According to r²SCAN+rVV10, tetrakis(dimethylamido)hafnium adsorbed on a full inhibitor layer of methanesulfonic acid (bound by MeSO3H + NH2* → CH3SO3* + NH3; 3.4 per nm²), less one molecule per cell, on a-Si$_3$N$_4$ slab terminated by NH$_2$ (4.3 nm⁻²) and NH (4.3 nm⁻²) (lateral cell area: 1.16 nm²) (remark: one patch of a glass that a learned potential made; the slab has a lower form) has a shortest distance from the molecule's Hf to an inhibitor's O of 2.48 Å, a z(Hf, precursor) − z(top heavy atom, undisturbed layer) of 1.4 Å and a net Bader charge of the adsorbed molecule of 0.02 e.